| Formula | Symmetry | System | Functional | Remark | Result |
|---|---|---|---|---|---|
| Al₃PAs₂ | Cmc2₁, No. 36 | (100) facet, 11.9 Å thick | LDA | doubtful: it includes the strain energy of another functional's geometry | surface energy σ 0.91 J m⁻² |
| ordered Zn₀.₂₅Cd₀.₇₅S₀.₂₅Te₀.₇₅ | R3m, No. 160 | - | HSE06 | - | E_f -0.60 eV/atom |
| Y₅Ru₄Ga | P4/mmm, No. 123 | - | r²SCAN | - | lattice constant a 3.429 Å; cell length c 17.20 Å; crystal density 7.545 g/cm^3; nearest-neighbor distance averaged over all atoms 2.938 Å; smallest interatomic separation 2.899 Å |
| FeRh₄Si₂ | R-3m, No. 166 | (0001) facet, 6.6 Å thick | SOGGA | - | net magnetic moment μ 0.62 μ_B/atom |
| ordered Mo₀.₅W₀.₅Se₃ | Amm2, No. 38 | - | LDA | - | electronic density of states near the Fermi level (within about 0.4 eV) 0.539 states/eV per atom |
| Cs3RbTe2 | P-4m2 | neutral Te vacancy, 24-atom cell | PBEsol | - | calculated largest Eg near the Fermi energy 1.317 eV; calculated energy gap between occupied and unoccupied states 0.389 eV |
| InAsS₃ | Pnma, No. 62 | Si on the As site, 1-in-8 replacement | HSE06+D3(BJ) | doubtful: it includes the strain energy of another functional's geometry | energy of substitution 0.20 eV |
| UFeAs2 | P4/nmm | - | r²SCAN | doubtful: the run may have ended in a false, metastable or unconverged electronic or spin state | electronic density of states near the Fermi level (within about 0.4 eV) 0.973 states/eV per atom; DOS spin polarization near EF 21.59 %; maximum local spin moment 0.991 μ_B |
| HfTiInN | P-3m1 | (10-10) surface, 8.2 Å film | HSE06 | - | electronic density of states near the Fermi level (within about 0.2 eV) 0.594 states/eV per atom |
| ScInS2 | P63/mmc | (11-20) surface, 7.3 Å film | r²SCAN | - | surface energy σ 0.60 J m⁻² |
| KLiTe | P4/nmm, No. 129 | - | AK13 | doubtful | average electron effective mass 0.74 mₑ |
| Zn6S5Se | C2 | neutral Se interstitial, 36-atom cell, from the pure elements | r²SCAN | - | defect formation enthalpy ΔHf 2.86 eV |
| Fe2Al | I4/mmm | (101) surface, 13.6 Å film | r²SCAN | - | E_vac − EF 3.84 eV |
| delta-Pd2Al3 | P-3m1 | Y substituting for Pd, 1 in 18 | LDA | doubtful: it includes the strain energy of another functional's geometry | energy of substitution 3.73 eV |
| YScInAl | F-43m, No. 216 | - | HSE06 | - | electronic density of states near the Fermi level (within about 0.2 eV) 0.364 states/eV per atom |
| Sn₃TeSe₈ | R-3m, No. 166 | freestanding sheet, 1-layer slab | TM | - | E_vac − E_CBM 5.09 eV |
| MgAg₃Zn₃ | P6₃/m, No. 176 | (0001) facet, 9.0 Å thick | r²SCAN+D4 | - | calculated energy band gap 0.00 eV |
| Sr₂MnSi₂O₇ | P-42₁m, No. 113 | neutral Sr-on-Mn antisite, 48-site supercell | PBEsol+DMFT | - | long-time d-shell moment in the paramagnet (maximum over sites) 4.833 μ_B; largest instantaneous d-shell magnetic moment 4.849 μ_B |
| Co2AlSi2 | P-3m1 | Cr substituting for Al, 1 in 6 | PBEsol | - | electronic density of states near the Fermi level (within about 0.4 eV) 0.427 states/eV per atom; DOS spin polarization near EF 23.31 %; M_tot per cell 1.232 μ_B; maximum local spin moment 1.348 μ_B |
| PtSSe | C2/m | sheet, 1 layer | r²SCAN+D3(BJ) | - | E_vac − E_CBM 4.51 eV |
| Cu₂HgIn₂S₅ | P1, No. 1 | Zn on the In site (site 1 of 2), 1-in-8 replacement | r²SCAN | - | energy of substitution 0.05 eV |
| Be17Ta2 | R-3m | neutral B interstitial, 38-atom cell | HSE06 | - | electronic density of states near the Fermi level (within about 0.4 eV) 0.141 states/eV per atom |
| rutile VO2 | P42/mnm | S substituting for O, 1 in 16 | HSE06 | - | energy of substitution 1.94 eV |
| ordered Ba₀.₂₅Ca₀.₇₅Al₂ | P3m1, No. 156 | neutral Ca vacancy (next to 12 Al and 4 Ca), 36-atom supercell, elemental reference states | r²SCAN | - | defect formation enthalpy ΔHf 2.10 eV |
| ordered In₀.₂₅Al₀.₇₅N | P2₁, No. 4 | Si on the N site (site 1 of 4), 1-in-16 replacement | PBEsol | - | energy of substitution 6.59 eV |
| ordered In₀.₅Al₀.₅P₀.₂₅As₀.₇₅ | P-4m2, No. 115 | Si on the P site, 1-in-4 replacement | HSE06 | doubtful | M_tot per cell 1 μ_B |
| Hf₂Nb₂Ta₃TiC₈ | P1, No. 1 | - | LDA | doubtful: it includes the strain energy of another functional's geometry | E_f -0.85 eV/atom |
| CoPd₄Al₅ | P4/mmm, No. 123 | (101) facet, 11.6 Å thick | r²SCAN | doubtful | E_vac − EF 4.29 eV |
| ordered ScSe₀.₂₅S₀.₇₅ | Cmmm, No. 65 | Br on the S site (site 1 of 2), 1-in-12 replacement | HSE06 | - | energy of substitution 3.17 eV |
| rhombohedral LiNbO₃ | R3c, No. 161 | Au on the Li site, 1-in-8 replacement | HSE06 | - | energy of substitution 5.76 eV |
| Hf₃TaNb₃C₇ | Cm, No. 8 | neutral Hf vacancy (site 3 of 3), 42-site supercell | r²SCAN | - | electronic density of states near the Fermi level (within about 0.4 eV) 0.242 states/eV per atom |
| Y₂PtPd₅ | Pbam, No. 55 | neutral Pt-on-Y antisite, 32-site supercell | r²SCAN | - | electronic density of states near the Fermi level (within about 0.4 eV) 0.629 states/eV per atom |